Relaxed structures from a DFT study of H2O adsorbed on Ir(211) precovered with 1.6 acac per nm²

They can include metastable forms and reference structures, such as a clean host or a free molecule. Learned potentials proposed many of the starting structures, and made any amorphous part.

A slab (C15H23Ir120O7), relaxed in rev-vdW-DF2 with the first 60 atoms held:
165
Lattice="13.643 0 0 -2.7286 13.3674 0 0 0 27.5" pbc="T T F"
Ir 6.822 0 6
Ir -0.273 1.337 6
Ir 6.276 2.674 6
Ir -0.819 4.01 6
Ir 5.73 5.347 6
Ir -1.364 6.684 6
Ir 5.184 8.02 6
Ir -1.91 9.357 6
Ir 4.639 10.694 6
Ir -2.456 12.031 6
Ir 2.183 0.446 6.788
Ir 8.732 1.782 6.788
Ir 1.637 3.119 6.788
Ir 8.186 4.456 6.788
Ir 1.091 5.792 6.788
Ir 7.64 7.129 6.788
Ir 0.546 8.466 6.788
Ir 7.094 9.803 6.788
Ir 0 11.139 6.788
Ir 6.549 12.476 6.788
Ir 11.187 0.891 7.575
Ir 4.093 2.228 7.575
Ir 10.642 3.565 7.575
Ir 3.547 4.901 7.575
Ir 10.096 6.238 7.575
Ir 3.002 7.575 7.575
Ir 9.55 8.912 7.575
Ir 2.456 10.248 7.575
Ir 9.004 11.585 7.575
Ir 1.91 12.922 7.575
Ir 0 0 8.363
Ir 6.549 1.337 8.363
Ir -0.546 2.674 8.363
Ir 6.003 4.01 8.363
Ir -1.091 5.347 8.363
Ir 5.457 6.684 8.363
Ir -1.637 8.02 8.363
Ir 4.912 9.357 8.363
Ir -2.183 10.694 8.363
Ir 4.366 12.031 8.363
Ir 9.004 0.446 9.151
Ir 1.91 1.782 9.151
Ir 8.459 3.119 9.151
Ir 1.364 4.456 9.151
Ir 7.913 5.792 9.151
Ir 0.819 7.129 9.151
Ir 7.367 8.466 9.151
Ir 0.273 9.803 9.151
Ir 6.822 11.139 9.151
Ir -0.273 12.476 9.151
Ir 4.366 0.891 9.938
Ir 10.914 2.228 9.938
Ir 3.82 3.565 9.938
Ir 10.369 4.901 9.938
Ir 3.274 6.238 9.938
Ir 9.823 7.575 9.938
Ir 2.729 8.912 9.938
Ir 9.277 10.248 9.938
Ir 2.183 11.585 9.938
Ir 8.732 12.922 9.938
Ir 13.337 1.325 10.717
Ir 6.249 2.669 10.717
Ir 12.792 4.008 10.72
Ir 5.708 5.345 10.708
Ir 12.247 6.676 10.72
Ir 5.158 8.024 10.716
Ir 11.706 9.356 10.715
Ir 4.606 10.693 10.723
Ir 11.164 12.031 10.719
Ir 4.066 13.36 10.711
Ir 7.616 7.125 11.442
Ir 2.152 0.443 11.459
Ir 8.699 1.785 11.486
Ir 1.595 3.111 11.455
Ir 8.16 4.446 11.485
Ir 1.065 5.792 11.45
Ir 0.507 8.46 11.461
Ir 7.064 9.803 11.451
Ir -0.021 11.135 11.458
Ir 6.525 12.47 11.453
Ir 11.2 0.872 12.323
Ir 4.1 2.249 12.304
Ir 10.642 3.555 12.285
Ir 3.547 4.905 12.252
Ir 10.105 6.24 12.326
Ir 3.009 7.572 12.298
Ir 9.555 8.905 12.267
Ir 2.466 10.214 12.303
Ir 9.017 11.584 12.296
Ir 1.915 12.938 12.284
Ir 0.023 0.001 13.141
Ir 6.551 1.332 13.102
Ir -0.538 2.659 13.118
Ir 6.007 4.022 13.109
Ir -1.077 5.346 13.134
Ir 5.454 6.686 13.109
Ir 11.997 8.022 13.117
Ir 4.92 9.36 13.145
Ir -2.163 10.698 13.115
Ir 4.362 12.039 13.148
Ir 8.999 0.435 13.78
Ir 1.914 1.786 13.787
Ir 8.43 3.107 13.832
Ir 1.315 4.441 13.756
Ir 7.877 5.842 13.769
Ir 0.761 7.139 13.768
Ir 7.319 8.45 13.755
Ir 0.259 9.802 13.786
Ir 6.762 11.15 13.763
Ir -0.278 12.486 13.782
Ir 3.714 3.576 14.541
Ir 3.189 6.209 14.539
Ir 9.195 10.224 14.538
Ir 2.086 11.57 14.508
Ir 4.332 0.856 14.562
Ir 10.873 2.203 14.553
Ir 10.285 4.891 14.58
Ir 9.723 7.59 14.569
Ir 2.666 8.904 14.561
Ir 8.679 12.885 14.553
O 7.925 3.067 15.985
H 6.263 1.76 16.191
H 6.146 6.069 16.293
H -1.507 10.023 16.328
O 4.191 4.242 16.409
C 4.054 5.612 16.394
O 10.143 8.255 16.436
C 10.034 9.617 16.419
O 5.342 1.551 16.479
O 11.098 2.728 16.474
C 10.967 4.077 16.485
H -0.59 4.545 16.527
C 9.615 4.685 16.581
C 2.673 6.129 16.591
O 2.602 8.544 16.639
C 8.664 10.17 16.582
O 8.612 12.582 16.624
H 4.958 2.441 16.668
C 8.436 3.849 16.825
H 5.13 7.442 16.802
H 11.154 11.427 16.826
H 1.969 5.343 16.895
C 5.265 6.355 16.889
H 7.932 9.405 16.877
C 11.259 10.337 16.913
H 11.997 5.896 17.049
C 12.143 4.807 17.087
H 9.608 5.615 17.162
C 2.376 7.428 17.19
C 8.41 11.475 17.197
H 5.447 6.092 17.948
H 11.433 10.069 17.971
H 12.274 4.483 18.136
H 6.841 3.421 18.215
C 7.827 3.899 18.195
H 0.621 7.196 18.36
H 7.751 4.939 18.543
C 1.683 7.456 18.521
H 6.752 11.222 18.5
C 7.814 11.516 18.572
H 8.501 3.373 18.893
H 1.729 8.461 18.956
H 7.868 12.531 18.981
H 2.1 6.709 19.211
H 8.305 10.797 19.243

A slab (C15H23Ir120O7), relaxed in rev-vdW-DF2 with the first 60 atoms held:
165
Lattice="13.643 0 0 -2.7286 13.3674 0 0 0 27.5" pbc="T T F"
Ir 6.822 0 6
Ir -0.273 1.337 6
Ir 6.276 2.674 6
Ir -0.819 4.01 6
Ir 5.73 5.347 6
Ir -1.364 6.684 6
Ir 5.184 8.02 6
Ir -1.91 9.357 6
Ir 4.639 10.694 6
Ir -2.456 12.031 6
Ir 2.183 0.446 6.788
Ir 8.732 1.782 6.788
Ir 1.637 3.119 6.788
Ir 8.186 4.456 6.788
Ir 1.091 5.792 6.788
Ir 7.64 7.129 6.788
Ir 0.546 8.466 6.788
Ir 7.094 9.803 6.788
Ir 0 11.139 6.788
Ir 6.549 12.476 6.788
Ir 11.187 0.891 7.575
Ir 4.093 2.228 7.575
Ir 10.642 3.565 7.575
Ir 3.547 4.901 7.575
Ir 10.096 6.238 7.575
Ir 3.002 7.575 7.575
Ir 9.55 8.912 7.575
Ir 2.456 10.248 7.575
Ir 9.004 11.585 7.575
Ir 1.91 12.922 7.575
Ir 0 0 8.363
Ir 6.549 1.337 8.363
Ir -0.546 2.674 8.363
Ir 6.003 4.01 8.363
Ir -1.091 5.347 8.363
Ir 5.457 6.684 8.363
Ir -1.637 8.02 8.363
Ir 4.912 9.357 8.363
Ir -2.183 10.694 8.363
Ir 4.366 12.031 8.363
Ir 9.004 0.446 9.151
Ir 1.91 1.782 9.151
Ir 8.459 3.119 9.151
Ir 1.364 4.456 9.151
Ir 7.913 5.792 9.151
Ir 0.819 7.129 9.151
Ir 7.367 8.466 9.151
Ir 0.273 9.803 9.151
Ir 6.822 11.139 9.151
Ir -0.273 12.476 9.151
Ir 4.366 0.891 9.938
Ir 10.914 2.228 9.938
Ir 3.82 3.565 9.938
Ir 10.369 4.901 9.938
Ir 3.274 6.238 9.938
Ir 9.823 7.575 9.938
Ir 2.729 8.912 9.938
Ir 9.277 10.248 9.938
Ir 2.183 11.585 9.938
Ir 8.732 12.922 9.938
Ir 13.337 1.325 10.717
Ir 6.249 2.669 10.717
Ir 12.792 4.008 10.72
Ir 5.708 5.345 10.708
Ir 12.247 6.676 10.72
Ir 5.158 8.024 10.716
Ir 11.706 9.356 10.715
Ir 4.606 10.693 10.723
Ir 11.164 12.031 10.719
Ir 4.066 13.36 10.711
Ir 7.616 7.125 11.442
Ir 2.153 0.443 11.459
Ir 8.699 1.785 11.486
Ir 1.595 3.111 11.455
Ir 8.16 4.446 11.485
Ir 1.065 5.792 11.45
Ir 0.507 8.46 11.461
Ir 7.064 9.803 11.451
Ir -0.021 11.135 11.458
Ir 6.525 12.47 11.453
Ir 11.2 0.872 12.323
Ir 4.1 2.249 12.304
Ir 10.642 3.554 12.285
Ir 3.547 4.906 12.252
Ir 10.105 6.24 12.326
Ir 3.009 7.572 12.298
Ir 9.555 8.905 12.267
Ir 2.466 10.214 12.303
Ir 9.016 11.584 12.296
Ir 1.915 12.937 12.284
Ir 0.024 0.001 13.141
Ir 6.551 1.332 13.102
Ir -0.538 2.659 13.118
Ir 6.007 4.022 13.109
Ir -1.077 5.346 13.134
Ir 5.454 6.687 13.109
Ir 11.997 8.022 13.116
Ir 4.921 9.361 13.145
Ir -2.163 10.698 13.114
Ir 4.362 12.039 13.148
Ir 8.999 0.435 13.78
Ir 1.914 1.786 13.787
Ir 8.43 3.107 13.832
Ir 1.315 4.441 13.756
Ir 7.877 5.842 13.769
Ir 0.761 7.139 13.768
Ir 7.319 8.451 13.755
Ir 0.259 9.802 13.786
Ir 6.762 11.15 13.763
Ir -0.278 12.486 13.782
Ir 3.714 3.576 14.541
Ir 3.189 6.209 14.539
Ir 9.196 10.225 14.539
Ir 2.086 11.57 14.508
Ir 4.332 0.856 14.562
Ir 10.873 2.203 14.553
Ir 10.285 4.891 14.58
Ir 9.723 7.59 14.569
Ir 2.666 8.904 14.561
Ir 8.679 12.885 14.553
O 7.925 3.066 15.985
H 6.263 1.76 16.191
H 6.144 6.072 16.295
H -1.499 10.011 16.322
O 4.191 4.242 16.409
C 4.052 5.612 16.394
O 10.145 8.252 16.436
C 10.04 9.615 16.418
O 5.342 1.551 16.479
O 11.098 2.728 16.474
C 10.967 4.077 16.484
H -0.59 4.546 16.527
C 9.615 4.684 16.581
C 2.67 6.128 16.591
O 2.599 8.543 16.639
C 8.673 10.175 16.584
O 8.624 12.587 16.625
H 4.957 2.441 16.669
C 8.437 3.848 16.826
H 5.127 7.443 16.805
H 11.17 11.421 16.818
H 1.968 5.341 16.894
C 5.263 6.356 16.891
H 7.939 9.414 16.883
C 11.269 10.33 16.908
H 11.996 5.897 17.049
C 12.142 4.808 17.088
H 9.607 5.615 17.161
C 2.37 7.427 17.189
C 8.433 11.48 17.203
H 5.444 6.092 17.949
H 11.445 10.064 17.966
H 12.273 4.484 18.136
H 6.842 3.421 18.215
C 7.829 3.896 18.197
H 0.605 7.202 18.344
H 7.757 4.936 18.547
C 1.668 7.454 18.514
H 6.811 11.217 18.55
C 7.871 11.523 18.592
H 8.502 3.366 18.892
H 1.716 8.458 18.952
H 7.926 12.541 18.995
H 2.074 6.703 19.206
H 8.388 10.813 19.254

A slab (C15H23Ir120O7), relaxed in rev-vdW-DF2 with the first 60 atoms held:
165
Lattice="13.643 0 0 -2.7286 13.3674 0 0 0 27.5" pbc="T T F"
Ir 6.822 0 6
Ir -0.273 1.337 6
Ir 6.276 2.674 6
Ir -0.819 4.01 6
Ir 5.73 5.347 6
Ir -1.364 6.684 6
Ir 5.184 8.02 6
Ir -1.91 9.357 6
Ir 4.639 10.694 6
Ir -2.456 12.031 6
Ir 2.183 0.446 6.788
Ir 8.732 1.782 6.788
Ir 1.637 3.119 6.788
Ir 8.186 4.456 6.788
Ir 1.091 5.792 6.788
Ir 7.64 7.129 6.788
Ir 0.546 8.466 6.788
Ir 7.094 9.803 6.788
Ir 0 11.139 6.788
Ir 6.549 12.476 6.788
Ir 11.187 0.891 7.575
Ir 4.093 2.228 7.575
Ir 10.642 3.565 7.575
Ir 3.547 4.901 7.575
Ir 10.096 6.238 7.575
Ir 3.002 7.575 7.575
Ir 9.55 8.912 7.575
Ir 2.456 10.248 7.575
Ir 9.004 11.585 7.575
Ir 1.91 12.922 7.575
Ir 0 0 8.363
Ir 6.549 1.337 8.363
Ir -0.546 2.674 8.363
Ir 6.003 4.01 8.363
Ir -1.091 5.347 8.363
Ir 5.457 6.684 8.363
Ir -1.637 8.02 8.363
Ir 4.912 9.357 8.363
Ir -2.183 10.694 8.363
Ir 4.366 12.031 8.363
Ir 9.004 0.446 9.151
Ir 1.91 1.782 9.151
Ir 8.459 3.119 9.151
Ir 1.364 4.456 9.151
Ir 7.913 5.792 9.151
Ir 0.819 7.129 9.151
Ir 7.367 8.466 9.151
Ir 0.273 9.803 9.151
Ir 6.822 11.139 9.151
Ir -0.273 12.476 9.151
Ir 4.366 0.891 9.938
Ir 10.914 2.228 9.938
Ir 3.82 3.565 9.938
Ir 10.369 4.901 9.938
Ir 3.274 6.238 9.938
Ir 9.823 7.575 9.938
Ir 2.729 8.912 9.938
Ir 9.277 10.248 9.938
Ir 2.183 11.585 9.938
Ir 8.732 12.922 9.938
Ir 13.34 1.332 10.717
Ir 6.243 2.672 10.721
Ir 12.797 4.005 10.717
Ir 5.7 5.335 10.718
Ir 12.251 6.681 10.717
Ir 5.16 8.018 10.713
Ir 11.695 9.346 10.719
Ir 4.618 10.696 10.718
Ir 11.159 12.031 10.713
Ir 4.061 13.363 10.721
Ir 8.7 1.777 11.447
Ir 1.062 5.787 11.448
Ir 2.158 0.438 11.457
Ir 1.604 3.118 11.462
Ir 8.159 4.454 11.455
Ir 7.611 7.126 11.457
Ir 0.513 8.461 11.455
Ir 7.079 9.8 11.452
Ir -0.037 11.128 11.458
Ir 6.525 12.479 11.46
Ir 11.194 0.897 12.328
Ir 4.102 2.2 12.293
Ir 10.646 3.561 12.267
Ir 3.551 4.929 12.294
Ir 10.101 6.242 12.299
Ir 3.004 7.578 12.259
Ir 2.465 10.249 12.285
Ir 9.014 11.59 12.279
Ir 1.919 12.897 12.312
Ir 9.554 8.909 12.35
Ir 0.013 -0.001 13.115
Ir 6.55 1.333 13.134
Ir -0.531 2.674 13.121
Ir -1.084 5.34 13.113
Ir 5.444 6.684 13.108
Ir 4.926 9.355 13.111
Ir 11.446 10.694 13.083
Ir 4.389 12.036 13.143
Ir 6.01 4.013 13.16
Ir -1.621 8.014 13.15
Ir 6.796 11.124 13.743
Ir 8.98 0.468 13.78
Ir 1.885 1.779 13.78
Ir 8.411 3.096 13.758
Ir 1.372 4.473 13.79
Ir 7.846 5.809 13.765
Ir 0.78 7.105 13.761
Ir 7.361 8.469 13.779
Ir 0.214 9.812 13.764
Ir -0.296 12.468 13.775
Ir 4.288 0.901 14.542
Ir 3.727 3.537 14.505
Ir 10.273 4.873 14.536
Ir 2.645 8.891 14.531
Ir 2.131 11.553 14.524
Ir 10.816 2.233 14.573
Ir 3.2 6.225 14.585
Ir 9.767 7.539 14.561
Ir 8.658 12.922 14.578
Ir 9.184 10.222 14.657
O 10.822 10.808 16.003
H -0.436 4.731 16.337
H 5.643 8.821 16.278
O 11.248 2.925 16.427
C 11.113 4.284 16.412
O 3.697 6.994 16.392
C 3.55 8.346 16.368
O 8.178 10.7 16.41
C 10.738 11.958 16.521
C 9.52 12.74 16.531
C 9.728 4.804 16.582
O 9.683 7.215 16.628
C 2.153 8.854 16.597
O 2.1 11.265 16.636
C 8.227 12.038 16.555
O 4.497 0.651 16.781
H 12.19 6.114 16.832
H 4.613 10.189 16.773
H 1.175 0.199 16.915
H 9.017 4.02 16.874
C 12.321 5.026 16.918
H 1.479 8.054 16.932
C 4.754 9.103 16.862
H -0.798 11.939 16.89
H 6.13 12.349 16.877
H 1.926 13.049 16.926
H 12.303 0.345 17.03
H 5.335 1.102 16.991
C 9.431 6.103 17.178
C 1.845 10.137 17.191
C -1.685 12.509 17.195
H 9.892 0.342 17.416
C 7.086 12.616 17.352
H 4.938 8.841 17.919
H 12.495 4.756 17.975
H 7.641 5.955 18.302
H 0.061 9.874 18.317
H -1.805 12.463 18.29
H 7.102 12.186 18.369
C 8.712 6.147 18.493
C 1.111 10.166 18.497
H 8.804 7.143 18.942
H 1.12 11.172 18.933
H 9.07 5.369 19.181
H 1.531 9.438 19.206

A slab (C15H23Ir120O7), relaxed in rev-vdW-DF2 with the first 60 atoms held:
165
Lattice="13.643 0 0 -2.7286 13.3674 0 0 0 27.5" pbc="T T F"
Ir 6.822 0 6
Ir -0.273 1.337 6
Ir 6.276 2.674 6
Ir -0.819 4.01 6
Ir 5.73 5.347 6
Ir -1.364 6.684 6
Ir 5.184 8.02 6
Ir -1.91 9.357 6
Ir 4.639 10.694 6
Ir -2.456 12.031 6
Ir 2.183 0.446 6.788
Ir 8.732 1.782 6.788
Ir 1.637 3.119 6.788
Ir 8.186 4.456 6.788
Ir 1.091 5.792 6.788
Ir 7.64 7.129 6.788
Ir 0.546 8.466 6.788
Ir 7.094 9.803 6.788
Ir 0 11.139 6.788
Ir 6.549 12.476 6.788
Ir 11.187 0.891 7.575
Ir 4.093 2.228 7.575
Ir 10.642 3.565 7.575
Ir 3.547 4.901 7.575
Ir 10.096 6.238 7.575
Ir 3.002 7.575 7.575
Ir 9.55 8.912 7.575
Ir 2.456 10.248 7.575
Ir 9.004 11.585 7.575
Ir 1.91 12.922 7.575
Ir 0 0 8.363
Ir 6.549 1.337 8.363
Ir -0.546 2.674 8.363
Ir 6.003 4.01 8.363
Ir -1.091 5.347 8.363
Ir 5.457 6.684 8.363
Ir -1.637 8.02 8.363
Ir 4.912 9.357 8.363
Ir -2.183 10.694 8.363
Ir 4.366 12.031 8.363
Ir 9.004 0.446 9.151
Ir 1.91 1.782 9.151
Ir 8.459 3.119 9.151
Ir 1.364 4.456 9.151
Ir 7.913 5.792 9.151
Ir 0.819 7.129 9.151
Ir 7.367 8.466 9.151
Ir 0.273 9.803 9.151
Ir 6.822 11.139 9.151
Ir -0.273 12.476 9.151
Ir 4.366 0.891 9.938
Ir 10.914 2.228 9.938
Ir 3.82 3.565 9.938
Ir 10.369 4.901 9.938
Ir 3.274 6.238 9.938
Ir 9.823 7.575 9.938
Ir 2.729 8.912 9.938
Ir 9.277 10.248 9.938
Ir 2.183 11.585 9.938
Ir 8.732 12.922 9.938
Ir 13.34 1.33 10.721
Ir 6.247 2.677 10.716
Ir 12.793 4.005 10.722
Ir 5.703 5.338 10.711
Ir 12.248 6.676 10.722
Ir 5.159 8.021 10.712
Ir 11.705 9.353 10.716
Ir 4.614 10.694 10.716
Ir 11.161 12.031 10.718
Ir 4.063 13.362 10.71
Ir 7.607 7.125 11.445
Ir 7.072 9.805 11.446
Ir 2.154 0.437 11.458
Ir 8.698 1.781 11.479
Ir 1.599 3.115 11.467
Ir 8.162 4.445 11.483
Ir 1.059 5.787 11.452
Ir 0.51 8.464 11.458
Ir -0.025 11.134 11.457
Ir 6.523 12.473 11.454
Ir 11.203 0.877 12.326
Ir 4.101 2.218 12.27
Ir 10.639 3.56 12.288
Ir 3.55 4.933 12.291
Ir 10.108 6.244 12.324
Ir 3.001 7.581 12.26
Ir 9.554 8.905 12.265
Ir 2.459 10.249 12.296
Ir 9.013 11.587 12.296
Ir 1.923 12.893 12.315
Ir 0.019 0.003 13.141
Ir 6.548 1.334 13.075
Ir -0.534 2.67 13.121
Ir 6.003 4.024 13.136
Ir -1.082 5.337 13.134
Ir 5.445 6.687 13.114
Ir -1.625 8.014 13.131
Ir 4.921 9.364 13.116
Ir -2.181 10.702 13.11
Ir 4.371 12.042 13.146
Ir 9.002 0.432 13.781
Ir 1.912 1.77 13.785
Ir 8.428 3.097 13.816
Ir 1.369 4.472 13.789
Ir 7.873 5.846 13.765
Ir 0.781 7.107 13.764
Ir 7.32 8.458 13.756
Ir 0.214 9.813 13.769
Ir 6.762 11.145 13.76
Ir -0.282 12.484 13.786
Ir 3.728 3.543 14.502
Ir 2.649 8.889 14.536
Ir 9.193 10.227 14.54
Ir 4.307 0.917 14.561
Ir 10.86 2.21 14.557
Ir 10.263 4.891 14.585
Ir 3.2 6.222 14.581
Ir 9.728 7.593 14.566
Ir 2.123 11.563 14.552
Ir 8.68 12.886 14.553
O 7.846 3.086 15.958
H 6.335 1.889 16.122
H 6.293 0.332 16.181
O 5.727 1.124 16.307
H 5.631 8.764 16.257
H -1.496 10.034 16.304
O 3.69 6.962 16.399
C 3.543 8.317 16.382
O 10.162 8.263 16.43
C 10.049 9.623 16.412
O 10.899 2.685 16.5
C 10.821 4.035 16.522
H -0.714 4.411 16.643
C 9.506 4.716 16.595
C 2.162 8.839 16.592
C 8.679 10.175 16.589
O 2.106 11.25 16.631
O 8.616 12.587 16.624
C 8.219 4.05 16.695
H 4.632 10.151 16.772
H 11.169 11.438 16.811
H 1.463 8.058 16.919
C 4.761 9.063 16.862
H 7.957 9.407 16.899
C 11.275 10.348 16.898
H 6.605 5.334 17.14
H 9.543 5.665 17.141
H 11.916 5.806 17.125
C 12.009 4.712 17.164
C 1.912 10.139 17.209
C 8.428 11.48 17.203
C 7.213 4.577 17.673
H 4.956 8.795 17.917
H 6.527 3.779 17.989
H 11.453 10.08 17.957
H 12.085 4.384 18.216
H 7.68 5.056 18.542
H 0.328 9.77 18.581
C 1.353 10.179 18.599
H 6.815 11.165 18.554
C 7.859 11.522 18.59
H 1.318 11.209 18.972
H 7.869 12.548 18.977
H 1.938 9.54 19.278
H 8.405 10.846 19.265

A slab (C15H21Ir120O6), relaxed in rev-vdW-DF2 with the first 60 atoms held:
162
Lattice="13.643 0 0 -2.7286 13.3674 0 0 0 27.5" pbc="T T F"
Ir 6.822 0 6
Ir -0.273 1.337 6
Ir 6.276 2.674 6
Ir -0.819 4.01 6
Ir 5.73 5.347 6
Ir -1.364 6.684 6
Ir 5.184 8.02 6
Ir -1.91 9.357 6
Ir 4.639 10.694 6
Ir -2.456 12.031 6
Ir 2.183 0.446 6.788
Ir 8.732 1.782 6.788
Ir 1.637 3.119 6.788
Ir 8.186 4.456 6.788
Ir 1.091 5.792 6.788
Ir 7.64 7.129 6.788
Ir 0.546 8.466 6.788
Ir 7.094 9.803 6.788
Ir 0 11.139 6.788
Ir 6.549 12.476 6.788
Ir 11.187 0.891 7.575
Ir 4.093 2.228 7.575
Ir 10.642 3.565 7.575
Ir 3.547 4.901 7.575
Ir 10.096 6.238 7.575
Ir 3.002 7.575 7.575
Ir 9.55 8.912 7.575
Ir 2.456 10.248 7.575
Ir 9.004 11.585 7.575
Ir 1.91 12.922 7.575
Ir 0 0 8.363
Ir 6.549 1.337 8.363
Ir -0.546 2.674 8.363
Ir 6.003 4.01 8.363
Ir -1.091 5.347 8.363
Ir 5.457 6.684 8.363
Ir -1.637 8.02 8.363
Ir 4.912 9.357 8.363
Ir -2.183 10.694 8.363
Ir 4.366 12.031 8.363
Ir 9.004 0.446 9.151
Ir 1.91 1.782 9.151
Ir 8.459 3.119 9.151
Ir 1.364 4.456 9.151
Ir 7.913 5.792 9.151
Ir 0.819 7.129 9.151
Ir 7.367 8.466 9.151
Ir 0.273 9.803 9.151
Ir 6.822 11.139 9.151
Ir -0.273 12.476 9.151
Ir 4.366 0.891 9.938
Ir 10.914 2.228 9.938
Ir 3.82 3.565 9.938
Ir 10.369 4.901 9.938
Ir 3.274 6.238 9.938
Ir 9.823 7.575 9.938
Ir 2.729 8.912 9.938
Ir 9.277 10.248 9.938
Ir 2.183 11.585 9.938
Ir 8.732 12.922 9.938
Ir 6.796 -0.001 10.714
Ir 13.337 1.326 10.718
Ir 6.249 2.668 10.721
Ir 12.793 4.009 10.721
Ir 5.708 5.342 10.712
Ir 12.248 6.675 10.72
Ir 5.158 8.024 10.715
Ir 11.705 9.354 10.714
Ir 4.607 10.694 10.723
Ir 11.164 12.031 10.718
Ir 7.617 7.124 11.441
Ir 2.151 0.444 11.461
Ir 8.699 1.786 11.486
Ir 1.595 3.111 11.457
Ir 8.16 4.446 11.486
Ir 1.068 5.79 11.454
Ir 0.506 8.459 11.46
Ir 7.063 9.804 11.451
Ir -0.025 11.132 11.454
Ir 6.524 12.474 11.453
Ir 11.199 0.874 12.324
Ir 4.099 2.261 12.299
Ir 10.639 3.555 12.286
Ir 3.548 4.904 12.261
Ir 10.108 6.241 12.325
Ir 3.007 7.577 12.295
Ir 9.552 8.905 12.266
Ir 2.466 10.213 12.302
Ir 9.014 11.586 12.297
Ir 1.918 12.919 12.261
Ir 0.019 0.002 13.132
Ir 6.543 1.332 13.122
Ir -0.541 2.66 13.12
Ir 6.005 4.022 13.11
Ir -1.07 5.345 13.134
Ir 5.453 6.688 13.109
Ir 11.996 8.019 13.116
Ir 4.919 9.361 13.147
Ir -2.171 10.693 13.114
Ir 4.358 12.041 13.146
Ir 8.996 0.435 13.779
Ir 1.925 1.797 13.793
Ir 8.429 3.108 13.836
Ir 1.328 4.43 13.764
Ir 7.88 5.847 13.767
Ir 0.759 7.144 13.769
Ir 7.317 8.451 13.754
Ir 0.256 9.805 13.784
Ir 6.76 11.152 13.763
Ir -0.297 12.467 13.776
Ir 4.277 0.84 14.508
Ir 3.182 6.212 14.528
Ir 9.193 10.226 14.539
Ir 2.077 11.594 14.505
Ir 10.874 2.206 14.556
Ir 3.756 3.55 14.591
Ir 10.29 4.895 14.577
Ir 9.724 7.591 14.569
Ir 2.662 8.909 14.559
Ir 8.676 12.886 14.553
O 7.919 3.095 15.922
H 6.131 6.206 16.302
H -1.502 10.017 16.319
O 4.245 4.324 16.397
C 4.056 5.674 16.385
O 10.145 8.256 16.434
C 10.038 9.618 16.418
O 11.079 2.725 16.477
C 10.954 4.075 16.496
H -0.599 4.532 16.538
C 9.61 4.689 16.578
C 2.653 6.142 16.581
O 2.56 8.554 16.628
C 8.671 10.177 16.584
O 8.623 12.588 16.624
C 8.413 3.862 16.781
H 5.063 7.546 16.799
H 11.165 11.426 16.818
H 1.981 5.332 16.89
C 5.236 6.464 16.889
H 7.937 9.416 16.883
C 11.267 10.335 16.907
C 12.134 4.798 17.097
H 11.993 5.888 17.058
H 9.598 5.621 17.156
C 2.314 7.432 17.165
C 8.43 11.483 17.203
H 5.418 6.207 17.948
H 6.726 3.486 18.049
H 11.445 10.068 17.964
C 7.739 3.9 18.12
H 12.262 4.475 18.146
H 0.495 7.233 18.237
H 7.713 4.927 18.51
C 1.555 7.455 18.459
H 6.802 11.235 18.543
C 7.866 11.526 18.591
H 8.337 3.298 18.826
H 1.607 8.451 18.914
H 7.932 12.541 18.998
H 1.912 6.684 19.156
H 8.371 10.806 19.251
